Relaxed structures from a DFT study of the etch step *GaF2 + HCl(g) → *GaF2-Cl + H (on 1 O) (HCl splitting its H-Cl bond) on fluorinated β-Ga2O3(010), with 2.9 terminal F and 8.7 bridging F per nm²

They can include metastable forms, forms that only their symmetry keeps from distorting, and reference structures, such as a clean host or a free molecule. Many lattices were held, and may come from another functional. Learned potentials proposed many of the starting structures, and made any amorphous part.

A slab (1 Cl, 32 F, 48 Ga, 1 H and 56 O atoms), relaxed in r2SCAN+rVV10 with the first 48 atoms held:
138
Lattice="11.595 0 0 -2.9132 11.8541 0 0 0 25" pbc="T T F"
F 0.421 1.846 6.002
F 6.207 1.847 6.006
F 2.45 10.017 6.001
F 8.243 10.016 6
F 1.438 5.93 6.186
F 7.235 5.929 6.186
F 4.337 5.929 6.371
F 10.134 5.93 6.371
Ga 0.072 5.023 7.224
Ga 5.868 5.022 7.224
Ga 2.802 6.839 7.224
Ga 8.6 6.838 7.224
F 1.545 0.019 7.572
F 7.342 0.02 7.572
Ga 1.18 1.976 7.566
Ga 6.975 1.976 7.567
O 1.456 3.825 7.609
F 4.438 3.794 7.647
O 7.253 3.825 7.608
F 10.237 3.793 7.646
O 1.418 8.035 7.608
O 7.216 8.034 7.609
F -1.565 8.067 7.646
F 4.232 8.066 7.645
Ga 1.692 9.885 7.566
Ga 7.489 9.884 7.566
F 1.327 11.842 7.574
F 7.126 11.844 7.573
O 0.003 5.939 8.832
O 2.871 5.923 8.832
O 5.801 5.938 8.832
O 8.669 5.922 8.832
O 2.711 2.022 8.922
O 8.508 2.022 8.923
Ga 2.882 4.02 8.894
Ga 8.68 4.019 8.893
Ga -0.009 7.841 8.893
Ga 5.79 7.84 8.894
O 0.161 9.838 8.921
O 5.959 9.839 8.92
Ga 4.268 1.071 9.055
Ga 10.066 1.071 9.054
O 0.104 1.823 9.086
O 5.9 1.823 9.087
O 2.77 10.037 9.085
O 8.567 10.038 9.085
Ga -1.396 10.79 9.053
Ga 4.402 10.79 9.053
Ga -0.036 4.849 10.329
Ga 5.764 4.848 10.33
Ga 2.911 7.007 10.339
Ga 8.706 7.012 10.327
O 4.156 3.966 10.383
O 9.958 3.956 10.379
O -1.284 7.9 10.381
O 4.517 7.893 10.387
O 7.342 3.847 10.477
O 1.541 3.851 10.477
O 1.332 8.01 10.475
O 7.129 8.011 10.475
O 4.263 0.062 10.596
O 10.061 0.057 10.595
Ga 1.34 1.86 10.57
Ga 7.14 1.858 10.569
Ga 1.531 10.001 10.565
Ga 7.328 9.997 10.568
O -1.392 11.799 10.596
O 4.406 11.799 10.595
Ga 2.984 4.085 11.909
Ga 8.789 4.071 11.904
O 0.064 5.872 11.876
O 5.872 5.864 11.88
O 2.811 5.999 11.897
O 8.618 5.984 11.873
Ga -0.107 7.784 11.903
Ga 5.687 7.778 11.921
O 2.784 2.089 11.997
O 8.585 2.08 12.001
O 0.086 9.776 11.998
O 5.882 9.777 12.002
Ga 4.36 1.089 12.141
Ga 10.159 1.074 12.145
O 0.165 1.967 12.093
O 5.968 1.971 12.093
O 2.702 9.885 12.086
O 8.502 9.883 12.091
Ga -1.493 10.777 12.142
Ga 4.304 10.774 12.14
O 4.228 4.102 13.388
O 10.03 4.095 13.388
Ga 0.062 4.87 13.419
Ga 5.858 4.867 13.425
Ga 8.617 7.006 13.405
O 4.48 7.739 13.411
O -1.34 7.751 13.391
O 1.616 3.907 13.548
Ga 2.84 7.011 13.451
O 7.052 7.941 13.532
O 1.453 0.015 13.639
O 4.322 0.003 13.638
O 7.26 0.005 13.641
Ga 1.444 1.92 13.576
Ga 7.243 1.911 13.577
O 7.419 3.91 13.557
O 1.261 7.944 13.559
Ga 7.214 9.926 13.572
Ga 1.42 9.95 13.569
O 7.211 11.835 13.641
F -0.112 2.129 14.847
F 5.69 2.143 14.833
F 2.959 9.74 14.804
F 8.785 9.719 14.83
O 2.861 2.106 14.881
O 8.664 2.096 14.879
Ga 8.947 3.948 14.906
Ga 3.156 3.954 14.915
F 0.074 5.936 14.924
F 2.749 5.882 14.912
F 5.87 5.922 14.946
F 8.591 5.906 14.888
Ga -0.257 7.902 14.914
O 5.812 9.745 14.907
O 0.006 9.757 14.872
Ga 5.538 7.883 14.993
Ga 4.4 10.931 15.248
Ga -1.378 10.955 15.249
Ga 4.258 0.914 15.254
Ga 10.049 0.896 15.253
F 5.791 0.003 16.116
F 8.664 11.833 16.131
F 2.89 0.005 16.309
F 4.316 7.831 16.281
F 5.777 11.841 16.317
F 3.953 4.067 16.477
F 9.65 4.106 16.507
F -0.996 7.781 16.503
Cl 7.346 7.776 16.884
H 7.203 9.04 17.07

A slab (1 Cl, 32 F, 48 Ga, 1 H and 56 O atoms), relaxed in r2SCAN+rVV10 with the first 48 atoms held:
138
Lattice="11.595 0 0 -2.9132 11.8541 0 0 0 25" pbc="T T F"
F 0.421 1.846 6.002
F 6.207 1.847 6.006
F 2.45 10.017 6.001
F 8.243 10.016 6
F 1.438 5.93 6.186
F 7.235 5.929 6.186
F 4.337 5.929 6.371
F 10.134 5.93 6.371
Ga 0.072 5.023 7.224
Ga 5.868 5.022 7.224
Ga 2.802 6.839 7.224
Ga 8.6 6.838 7.224
F 1.545 0.019 7.572
F 7.342 0.02 7.572
Ga 1.18 1.976 7.566
Ga 6.975 1.976 7.567
O 1.456 3.825 7.609
F 4.438 3.794 7.647
O 7.253 3.825 7.608
F 10.237 3.793 7.646
O 1.418 8.035 7.608
O 7.216 8.034 7.609
F -1.565 8.067 7.646
F 4.232 8.066 7.645
Ga 1.692 9.885 7.566
Ga 7.489 9.884 7.566
F 1.327 11.842 7.574
F 7.126 11.844 7.573
O 0.003 5.939 8.832
O 2.871 5.923 8.832
O 5.801 5.938 8.832
O 8.669 5.922 8.832
O 2.711 2.022 8.922
O 8.508 2.022 8.923
Ga 2.882 4.02 8.894
Ga 8.68 4.019 8.893
Ga -0.009 7.841 8.893
Ga 5.79 7.84 8.894
O 0.161 9.838 8.921
O 5.959 9.839 8.92
Ga 4.268 1.071 9.055
Ga 10.066 1.071 9.054
O 0.104 1.823 9.086
O 5.9 1.823 9.087
O 2.77 10.037 9.085
O 8.567 10.038 9.085
Ga -1.396 10.79 9.053
Ga 4.402 10.79 9.053
Ga 5.761 4.845 10.326
Ga -0.041 4.852 10.327
Ga 8.707 7.011 10.334
O 4.147 3.974 10.386
O 9.957 3.954 10.376
Ga 2.921 7.001 10.359
O -1.281 7.899 10.382
O 4.529 7.894 10.41
O 7.341 3.845 10.474
O 1.537 3.857 10.476
O 1.337 8.008 10.478
O 7.129 8.013 10.477
O 10.051 0.044 10.586
O 4.27 0.058 10.596
Ga 1.34 1.863 10.565
Ga 7.143 1.857 10.563
Ga 1.535 9.996 10.564
Ga 7.327 9.988 10.553
O -1.381 11.804 10.587
O 4.405 11.794 10.596
Ga 2.962 4.1 11.91
Ga 8.79 4.071 11.902
O 0.072 5.874 11.872
O 5.874 5.851 11.88
O 2.834 6.026 11.94
O 8.626 5.986 11.879
Ga -0.103 7.78 11.906
O 2.772 2.081 11.984
O 8.585 2.066 11.993
Ga 5.703 7.766 11.962
O 0.093 9.775 11.996
O 5.884 9.784 12.042
Ga 10.15 1.048 12.142
Ga 4.353 1.097 12.135
O 0.15 1.944 12.078
O 5.966 1.969 12.081
O 2.702 9.883 12.095
O 8.527 9.892 12.053
Ga -1.474 10.789 12.133
Ga 4.298 10.773 12.139
O 4.216 4.046 13.366
O 10.036 4.079 13.374
Ga 5.846 4.807 13.389
Ga 0.06 4.873 13.415
Ga 8.627 7.004 13.423
O -1.326 7.749 13.4
O 1.604 3.895 13.515
O 7.429 3.894 13.53
Ga 2.886 7.043 13.515
O 4.55 7.732 13.491
O 7.077 7.962 13.505
Ga 7.269 9.899 13.515
O 1.434 0.014 13.636
O 4.313 0.016 13.639
O 7.255 0.01 13.641
Ga 1.426 1.921 13.553
Ga 7.243 1.92 13.558
O 1.286 7.958 13.588
Ga 1.399 9.962 13.565
O 7.182 11.804 13.649
F -0.122 2.13 14.819
F 5.681 2.129 14.815
F 8.759 9.735 14.813
F 2.941 9.81 14.812
O 2.816 2.105 14.879
O 8.651 2.094 14.876
Ga 3.152 3.942 14.906
Ga 8.964 3.949 14.904
F 2.705 5.824 14.899
F 0.063 5.928 14.918
F 8.59 5.874 14.881
Ga -0.236 7.903 14.925
O -0.014 9.77 14.861
F 5.801 5.767 14.95
O 5.767 9.775 15.02
Ga 10.044 0.917 15.243
Ga 5.531 7.7 15.18
Ga 4.209 0.936 15.253
Ga -1.4 10.957 15.251
Ga 4.285 11.043 15.285
H 6.297 9.782 15.85
F 3.984 7.784 16.081
F 8.612 11.844 16.12
F 5.717 0.054 16.176
F 2.848 0.013 16.312
F 8.618 0.004 16.32
F 3.961 4.002 16.465
F 9.755 4.039 16.467
F -0.943 7.785 16.522
Cl 7.066 7.857 16.74
